| compound | space group | functional | result |
|---|---|---|---|
| L10 MnPd | #123 | r²SCAN | one-dimensional rms displacement of Mn atoms at 298 K 0.073 Å; one-dimensional rms displacement of Pd atoms at 298 K 0.069 Å |
| Hf₅Ge₄ | #62 | r²SCAN | one-dimensional rms displacement of Hf atoms at 298 K 0.066 Å; one-dimensional rms displacement of Ge atoms at 298 K 0.070 Å |
| CaSmCuO₃Cl | #129 | r²SCAN | one-dimensional rms displacement of Ca atoms at 298 K 0.093 Å; one-dimensional rms displacement of Sm atoms at 298 K 0.077 Å; one-dimensional rms displacement of Cu atoms at 298 K 0.073 Å; one-dimensional rms displacement of O atoms at 298 K 0.094 Å; one-dimensional rms displacement of Cl atoms at 298 K 0.112 Å |
| DyCo₂Si₂ | #139 | r²SCAN | one-dimensional rms displacement of Dy atoms at 298 K 0.065 Å; one-dimensional rms displacement of Co atoms at 298 K 0.059 Å; one-dimensional rms displacement of Si atoms at 298 K 0.063 Å |
| HoBi2O4Br | P4/mmm | r²SCAN | one-dimensional rms displacement of Ho atoms at 298 K 0.076 Å; one-dimensional rms displacement of Bi atoms at 298 K 0.074 Å; one-dimensional rms displacement of O atoms at 298 K 0.084 Å; one-dimensional rms displacement of Br atoms at 298 K 0.120 Å |
| AgCrHfS₄ | #74 | r²SCAN | one-dimensional rms displacement of Ag atoms at 298 K 0.120 Å; one-dimensional rms displacement of Cr atoms at 298 K 0.085 Å; one-dimensional rms displacement of Hf atoms at 298 K 0.105 Å; one-dimensional rms displacement of S atoms at 298 K 0.093 Å |
| YNi₂SbO₆ | #146 | r2SCAN+U | one-dimensional rms displacement of Y atoms at 298 K 0.067 Å; one-dimensional rms displacement of Ni atoms at 298 K 0.067 Å; one-dimensional rms displacement of Sb atoms at 298 K 0.054 Å; one-dimensional rms displacement of O atoms at 298 K 0.074 Å |
| NaLiAl₂Te₄ | #82 | r2SCAN+rVV10 | one-dimensional rms displacement of Na atoms at 298 K 0.227 Å; one-dimensional rms displacement of Li atoms at 298 K 0.197 Å; one-dimensional rms displacement of Al atoms at 298 K 0.139 Å; one-dimensional rms displacement of Te atoms at 298 K 0.155 Å |
| Ca₂RhNbO₆ | #14 | r²SCAN | one-dimensional rms displacement of Ca atoms at 298 K 0.082 Å; one-dimensional rms displacement of Rh atoms at 298 K 0.049 Å; one-dimensional rms displacement of Nb atoms at 298 K 0.055 Å; one-dimensional rms displacement of O atoms at 298 K 0.078 Å |
| Sr₂MgRhO₆ | #87 | r²SCAN | one-dimensional rms displacement of Sr atoms at 298 K 0.086 Å; one-dimensional rms displacement of Mg atoms at 298 K 0.067 Å; one-dimensional rms displacement of Rh atoms at 298 K 0.054 Å; one-dimensional rms displacement of O atoms at 298 K 0.097 Å |
| La6BiO12 | R-3 | r²SCAN | one-dimensional rms displacement of La atoms at 298 K 0.077 Å; one-dimensional rms displacement of Bi atoms at 298 K 0.063 Å; one-dimensional rms displacement of O atoms at 298 K 0.094 Å |
| Ba2CuO2F2 | I4/mmm | r²SCAN | one-dimensional rms displacement of Ba atoms at 298 K 0.080 Å; one-dimensional rms displacement of Cu atoms at 298 K 0.071 Å; one-dimensional rms displacement of O atoms at 298 K 0.089 Å; one-dimensional rms displacement of F atoms at 298 K 0.128 Å |